{"compound": "clean Si(100)-p(2×2) with buckled dimers", "system": "one impact of a neutral 5 eV H atom, arriving at 90° to the surface plane, directed at a point 0.1 Å from the highest silicon atom, line of approach 0.10 Å from top Si and 1.82 Å from Si 1.4 Å down from the top, target at 0 K, as the force on the impinging particle reaches its maximum", "method": "r2SCAN+rVV10 on r2SCAN geometries", "remark": "not checked against measurements; one trajectory, not a mean", "E_pot − E_pot(slab at rest, projectile at ∞) [eV]": 4.73}
{"compound": "clean (111) surface of platinum", "system": "one impact of a neutral 6.8 eV Xe atom, incidence angle 45° from the surface normal, impact parameters 1.34 and 1.03 Å to two top-layer Pt atoms, slab at 0 K, at peak force on the projectile", "method": "r2SCAN+rVV10 on r2SCAN geometries", "remark": "not checked against measurements; one trajectory, not a mean", "E_pot − E_pot(slab at rest, projectile at ∞) [eV]": 2.58}
{"compound": "clean (100) surface of tungsten", "system": "one impact of a neutral 25 eV He atom, incident along the normal, on a line that passes 0.70 Å from W at the top and 1.57 Å from W 1.5 Å below the top, slab at 0 K, at the moment of the greatest force on the projectile", "method": "DFT-r2SCAN", "remark": "not checked against measurements; one trajectory, not a mean", "E_pot − E_pot(slab at rest, projectile at ∞) [eV]": 15.08}
{"compound": "(0001) plane of graphite", "system": "one impact of a neutral 5 eV Ar atom, incidence angle 45° from the surface normal, impact parameters 1.90 and 1.47 Å to two top-layer C atoms, slab at 0 K, at peak force on the projectile", "method": "r2SCAN+rVV10 on r2SCAN geometries", "remark": "not checked against measurements; one trajectory, not a mean", "E_pot − E_pot(slab at rest, projectile at ∞) [eV]": 1.64}